Calculations on Mg2SbN in R-3m with r2SCAN yield an ε″ (interband, 0.5 eV) of 0.23, an ε″ (interband, 0.75 eV) of 1.7, an ε″ (interband, 1 eV) of 3.6, an ε″ (interband, 1.25 eV) of 2.8, an ε″ (interband, 1.5 eV) of 2.0 and an ε″ (interband, 2 eV) of 9.5.
With r2SCAN, we obtain for CCuTi3 in Cmcm an ε″ (interband, 3 eV) of 13 and an ε″ (interband, 5 eV) of 9.1.
Calculations on AsP2Zr3 in P6_3/mmc with r2SCAN yield an ε″ (interband, 3 eV) of 10 and an ε″ (interband, 5 eV) of 9.9.
Calculations on Au2SnSr2 in Immm with r2SCAN yield an ε″ (interband, 0.5 eV) of 21, an ε″ (interband, 0.75 eV) of 25, an ε″ (interband, 1 eV) of 38, an ε″ (interband, 1.25 eV) of 37, an ε″ (interband, 1.5 eV) of 34 and an ε″ (interband, 2 eV) of 13.
With r2SCAN, we obtain for Pb in Fm-3m an ε″ (interband, 0.5 eV) of 0.01, an ε″ (interband, 0.75 eV) of 2.2, an ε″ (interband, 1 eV) of 6.3, an ε″ (interband, 1.25 eV) of 7.2, an ε″ (interband, 1.5 eV) of 13 and an ε″ (interband, 2 eV) of 28.
With r2SCAN, we obtain for Ru3W in I4/mmm an ε″ (interband, 3 eV) of 30 and an ε″ (interband, 5 eV) of 11.
Calculations on EuRu2Si2 in I4/mmm with r2SCAN yield an ε″ (interband, 3 eV) of 10 and an ε″ (interband, 5 eV) of 9.0.
With r2SCAN, we obtain for CeH6IrNa in F-43m an ε″ (interband, 3 eV) of 0.89 and an ε″ (interband, 5 eV) of 1.9.
Calculations on Heusler GeNi2Zn with r2SCAN yield an ε″ (interband, 3 eV) of 7.7 and an ε″ (interband, 5 eV) of 7.1.
Calculations on D023-Al3V in I4/mmm with r2SCAN yield an ε″ (interband, 0.5 eV) of 44, an ε″ (interband, 0.75 eV) of 38, an ε″ (interband, 1 eV) of 28, an ε″ (interband, 1.25 eV) of 25, an ε″ (interband, 1.5 eV) of 22 and an ε″ (interband, 2 eV) of 24.
Calculations on GdMgZn2 in Fm-3m with r2SCAN yield an ε″ (interband, 3 eV) of 13 and an ε″ (interband, 5 eV) of 5.5.
Calculations on Nb2NiPd in P4/mmm with r2SCAN yield an ε″ (interband, 3 eV) of 19 and an ε″ (interband, 5 eV) of 12.